DFT results

harmonic transition-state theory on rev-vdW-DF2 predicts that the reaction CH3CH2OH* → CH2CH2OH* + H* on Ir(111) precovered with 2.5 Me-amd per nm² (1.61 nm² cell, Me-amd: N,N'-dimethylacetamidinate) (remark: this method missed its lab check on clean surfaces' barriers) has a log10 of the forward rate constant in s⁻¹ (200 °C) of 2.4, a log10 of the forward rate constant in s⁻¹ (300 °C) of 4.1, a log10 of the forward rate constant in s⁻¹ (400 °C) of 5.2 and a log10 of the backward rate constant in s⁻¹ (300 °C, per site at unit coverages) of 6.1.
harmonic transition-state theory on rev-vdW-DF2 gives CH3CH2I* dissociation to CH3CHI* + H* on I/Ru(0001) with 4.9 I atoms/nm² (supercell area of 1.02 nm²) (remark: this method missed its lab check on clean surfaces' barriers) a log10 of the forward rate constant in s⁻¹ (200 °C) of 3.2, a log10 of the forward rate constant in s⁻¹ (300 °C) of 4.8, a log10 of the forward rate constant in s⁻¹ (400 °C) of 5.9 and a log10 of the backward rate constant in s⁻¹ (300 °C, per site at unit coverages) of 7.5.
harmonic transition-state theory on rev-vdW-DF2 gives the elementary step Si2H6* → SiH3SiH2* + H* on the Rh(111) surface precovered by 2.5 Me-amd nm⁻² (1.57 nm² cell, Me-amd: N,N'-dimethylacetamidinate) (remark: this method missed its lab check on clean surfaces' barriers; it may split as it lands; the saddle has no imaginary mode on a rigid slab; the saddle is mainly another motion than the bond's breaking; further bonds break past the saddle) a log10 of the forward rate constant in s⁻¹ (200 °C) of 9.3, a log10 of the forward rate constant in s⁻¹ (300 °C) of 9.7 and a log10 of the forward rate constant in s⁻¹ (400 °C) of 10.0.
harmonic transition-state theory on RPBE//rev-vdW-DF2 gives the dissociation of adsorbed CH3CH2I into adsorbed CH3CHI and H on CO-precovered Mo(110) (10.7 CO per nm²) (supercell area of 1.12 nm²) (remark: the reactant is unbound in this method, so this means little) a log10 of the forward rate constant in s⁻¹ (200 °C) of -9.9, a log10 of the forward rate constant in s⁻¹ (300 °C) of -6.1 and a log10 of the forward rate constant in s⁻¹ (400 °C) of -3.3.